Calculated properties

enargite Cu3AsS4, point defect P_As, site fraction 1/4
functional: DFT-PBEsol
remark: doubtful: it includes the strain energy of another functional's geometry
substitution energy: -0.66 eV

TaSi2 (P3112), Hf substituting for Ta, 1 in 9
functional: MACE-MPA-0 (machine-learned potential)
substitution energy: 0.27 eV

cuprite (Cu2O), point defect H_O, site fraction 1/8
functional: SevenNet-l3i5 (machine-learned potential)
substitution energy: 2.50 eV

W, point defect Fe_W, site fraction 1/32
functional: PET-OMat-S (machine-learned potential)
substitution energy: 1.05 eV